First-principles data

According to r2SCAN, KNaP3 in No. 69 has a ΔE_f of -0.50 eV per atom.
According to r2SCAN, La2Pd6Au in No. 164 has an Au 5d electron count per atom (filled states) of 9.6 and a barycentre of the filled part of the Au 5d band referenced to the Fermi energy of -4.46 eV.
At the r2SCAN+rVV10 shifted to the HSE06 gap level, PdTcI6 in No. 12 shows a refractive index in the long-wavelength limit of 3.14, a clamped-ion dielectric permittivity ε(∞) of 9.84, an index of refraction at 589 nm of 3.18, a long-wavelength birefringence of 0.103, a 589 nm birefringence of 0.473 and an energy at which direct absorption first reaches 1 per micrometre of 1.18 eV.
According to r2SCAN, Cr8Ir in I4/mmm has a closest Cr–Cr contact distance of 2.50 angstrom and a minimum Cr–Ir interatomic distance of 2.61 angstrom.
At the r2SCAN+rVV10 shifted to the HSE06 gap level, TlNbOBr4 in No. 5 shows a calculated absorption onset energy minus bandgap of 0.34 eV, an energy at which direct absorption first reaches 10 per micrometre of 2.53 eV, a direct absorption coefficient at 589 nm of 0.49 per μm and an ideal solar cell efficiency η (thickness L = 0.5 μm, direct absorption) of 16.1 %.
At the r2SCAN+rVV10 level, SrCeCuSe4 in No. 11 shows a calculated band gap of 0.00 eV.
At the r2SCAN level, Ca3Pd4P4 in No. 47 shows an ε_1 at 633 nm of -0.42 and an Im(ε) at 633 nm of 9.4.
At the r2SCAN level, Zr5Si2Se2 in Cmce shows a ρλ figure of merit along the worst transport axis of 57.4 ×10⁻¹⁶ Ω m².